DFT results

orthorhombic YFeO₃ was studied in r2SCAN+U, where its highest magnetic moment on any atom equals 3.94 μ_B, its saturation magnetisation μ_0M_s equals 0.00 T and its energetic preference for ferromagnetism over the lowest-lying alternative ordering equals -206 meV per magnetic atom. Experimentally, it has a saturation magnetisation of 0.0105 T (orthoferrite, single crystal).
hexagonal Y₃CoSi₅ in P6̄2m was studied in r2SCAN+rVV10 (remark: the magnetic order is undecided), where its highest magnetic moment on any atom equals 1.01 μ_B, its saturation magnetisation μ_0M_s equals 0.00 T, its absolute value of the spin polarization at EF equals 0.00 % and its energetic preference for ferromagnetism over the lowest-lying alternative ordering equals -1 meV per magnetic atom.
hexagonal Ni₃In was studied in r2SCAN+rVV10, where its highest magnetic moment on any atom equals 0.42 μ_B, its saturation magnetisation μ_0M_s equals 0.00 T, its absolute value of the spin polarization at EF equals 0.00 % and its energetic preference for ferromagnetism over the lowest-lying alternative ordering equals -4.2 meV per magnetic atom.
monoclinic LiGdAg₈Cd₂Ge₄Te₈Se₈ in C2 was studied in r2SCAN+rVV10 (remark: the magnetic order is undecided), where its highest magnetic moment on any atom equals 7.01 μ_B, its saturation magnetisation μ_0M_s equals 0.09 T and its energetic preference for ferromagnetism over the lowest-lying alternative ordering equals -3 meV per magnetic atom.
triclinic Na₂MoO₃ in P1̄ was studied in r2SCAN+U, where its highest magnetic moment on any atom equals 1.11 μ_B, its saturation magnetisation μ_0M_s equals 0.00 T and its energetic preference for ferromagnetism over the lowest-lying alternative ordering equals -16 meV per magnetic atom.
hexagonal NaY₇C₄ in P6̄m2 was studied in DFT-r2SCAN (remark: the magnetic order is undecided), where its highest magnetic moment on any atom equals 0.12 μ_B, its saturation magnetisation μ_0M_s equals 0.01 T and its absolute value of the spin polarization at EF equals 56 %.
Within DFT-r2SCAN, NaGdGe28Se6S24 in P-1 (remark: the magnetic order is undecided) is found to have a highest magnetic moment on any atom of 6.96 μ_B, a saturation magnetisation μ_0M_s of 0.06 T and an energetic preference for ferromagnetism over the lowest-lying alternative ordering of 0.0 meV per magnetic atom.
Within DFT-r2SCAN, rhombohedral Gd₁₂Mg₃Al₁₀Si₆O₄₈ in R3̄ (remark: the magnetic order is undecided) is found to have a highest magnetic moment on any atom of 6.86 μ_B, a saturation magnetisation μ_0M_s of 0.00 T and an energetic preference for ferromagnetism over the lowest-lying alternative ordering of -1 meV per magnetic atom.